Calculated properties

calcium monophosphide (CaP) (space group P-62m, no. 189) by r2SCAN (remark: signs depend on the cell's orientation) => SHG coefficient d11 -3.31 pm/V
Ga2SiTe (space group I-42d, no. 122) by r2SCAN (remark: signs depend on the cell's orientation) => SHG coefficient d14 -145 pm/V
TiRhAs (space group F-43m, no. 216) by r2SCAN (remark: signs depend on the cell's orientation) => SHG coefficient d14 -40.6 pm/V
Te2SO7 (space group Pmn2_1, no. 31) by r2SCAN (remark: signs depend on the cell's orientation) => SHG coefficient d33 -9.06 pm/V, SHG coefficient d32 -4.70 pm/V, SHG coefficient d31 1.66 pm/V
PbZrO3 (space group Cm) by r2SCAN (remark: signs depend on the cell's orientation) => SHG coefficient d13 -2.62 pm/V, SHG coefficient d32 2.53 pm/V, SHG coefficient d12 -2.32 pm/V, SHG coefficient d11 -1.18 pm/V, SHG coefficient d33 1.17 pm/V, SHG coefficient d31 0.92 pm/V
LAMOX (La2Mo2O9) (space group P1, no. 1) by r2SCAN (remark: signs depend on the cell's orientation) => SHG coefficient d11 3.39 pm/V, SHG coefficient d23 1.28 pm/V, SHG coefficient d31 -1.14 pm/V, SHG coefficient d13 1.04 pm/V, SHG coefficient d12 -0.97 pm/V, SHG coefficient d33 -0.94 pm/V
Ca2YSbO6 (space group Pc, no. 7) by r2SCAN (remark: signs depend on the cell's orientation) => SHG coefficient d11 1.20 pm/V, SHG coefficient d32 1.17 pm/V, SHG coefficient d31 -0.88 pm/V, SHG coefficient d12 -0.65 pm/V, SHG coefficient d13 -0.51 pm/V, SHG coefficient d33 0.07 pm/V
LiAlAs2O7 (space group C2, no. 5) by r2SCAN (remark: signs depend on the cell's orientation) => SHG coefficient d23 1.20 pm/V, SHG coefficient d16 1.16 pm/V, SHG coefficient d14 -0.57 pm/V, SHG coefficient d22 -0.49 pm/V
BaTa6O16 (space group Amm2) by r2SCAN (remark: signs depend on the cell's orientation) => SHG coefficient d32 1.87 pm/V, SHG coefficient d33 -1.13 pm/V, SHG coefficient d31 1.08 pm/V
CaLaAl3O7 (space group P2_1, no. 4) by r2SCAN (remark: signs depend on the cell's orientation) => SHG coefficient d22 0.39 pm/V, SHG coefficient d14 -0.32 pm/V, SHG coefficient d23 -0.20 pm/V, SHG coefficient d16 0.02 pm/V
SiSeS (space group Ima2, no. 46) by r2SCAN (remark: signs depend on the cell's orientation) => SHG coefficient d33 -3.04 pm/V, SHG coefficient d32 -0.65 pm/V, SHG coefficient d31 -0.54 pm/V
TlVO2(SO4)·3H2O (space group P2_1, no. 4) by r2SCAN (remark: signs depend on the cell's orientation) => SHG coefficient d16 3.76 pm/V, SHG coefficient d22 1.55 pm/V, SHG coefficient d23 0.53 pm/V, SHG coefficient d14 -0.10 pm/V